Calculated properties

r²SCAN predicts that the (11-20) HgZnSeS surface [R3m] has a valence band maximum below the vacuum level of 5.49 eV.

r²SCAN predicts that the (010) low-temperature Li3AsO4 surface has a valence band maximum below the vacuum level of 6.62 eV.

r²SCAN+rVV10 gives the (001) RbSmSe4 surface [P4/nbm] (remark: 4f levels left out) a valence band maximum below the vacuum level of 1.21 eV.

r²SCAN+U gives the (10-12) Mg2VO3 surface [P-3m1] a valence band maximum below the vacuum level of 2.24 eV.

r²SCAN gives the (11-20) Ba4ZrO6 surface [R-3c] a valence band maximum below the vacuum level of 3.65 eV.

r²SCAN+rVV10 gives the (010) CsSmCdSe3 surface [Cmcm] (remark: 4f levels left out) a valence band maximum below the vacuum level of 3.28 eV.

r²SCAN gives the (001) surface of Ba3Ti2O7 [I4/mmm] a valence band maximum below the vacuum level of 3.36 eV.

GGA-PBEsol gives the (100) CdBeS2 surface [Pna21] a valence band maximum below the vacuum level of 6.19 eV.

r²SCAN predicts that the (0001) RbK2Ho(PO4)2 surface [P-3m1] (remark: 4f levels left out) has a valence band maximum below the vacuum level of 5.63 eV.

r²SCAN+rVV10 predicts that the (001) surface of LiGeNbO5 [Pnma] has a valence band maximum below the vacuum level of 6.80 eV.

r²SCAN predicts that the (100) TaNbO2N2 surface [P21] has a valence band maximum below the vacuum level of 7.02 eV.

r²SCAN+U gives the (1-10) Na2Mn3O7 surface [P-1] a valence band maximum below the vacuum level of 3.22 eV.